{"compound": "B2 thallium chloride", "experiment": "band gap 3.22 eV (indirect)", "method": "evGW0", "computed band gap Eg [eV]": 3.66}